r²SCAN run on CdHg2ZnTe4 (R3m, rhombohedral) finished: lattice constant a = 4.564 Å, lattice constant c = 44.80 Å, density = 6.716 g/cm³, mean distance to the nearest neighbour = 2.768 Å
MACE-MPA-0 (machine-learned potential) run on Sc3VN4 (Cmmm, orthorhombic) finished: volume = 10.6 Å³ per atom
HSE run on Cu2HgGeS2Se2 (Fmm2, orthorhombic) finished: calculated band gap = 0.89 eV
HISS run on AgCuGa2Se4 (I-4, tetragonal), at a pressure of 6 GPa (remark: without LO-TO splitting) finished: top optical phonon = 292 cm⁻¹
HSE run on silicon carbide (SiC) (Imm2, orthorhombic), (001)-plane biaxial strain: +3%, cell clamped out of plane finished: calculated smallest direct gap = 2.425 eV [experimental value: unstrained SiC (cubic, F-43m): smallest direct gap 6.0 eV (300 K)]
mBEEF run on Mg2GaAl2 (P2/m, monoclinic) finished: calculated band gap = 0.00 eV
DD-RSH-CAM run on AlInO2Cl2 (Pmm2, orthorhombic) finished: calculated band gap = 6.60 eV
HSE run on HfZrCN (P-6m2) finished: calculated band gap = 0.00 eV
GGA-PBEsol run on Mg2SiSe4 (I-42m, tetragonal) (remark: doubtful) finished: hole mass (harmonic mean over directions) = 0.829 m_e
Hartree-Fock+SOC run on AgLiHgSiS4 (I-4, tetragonal) finished: volume = 23.5 Å³ per atom
r²SCAN run on HfAu2Zn (Fm-3m) finished: volume = 17.5 Å³ per atom
rVV10 run on Zr2MoS6 (C2/m, monoclinic) finished: calculated band gap = 0.00 eV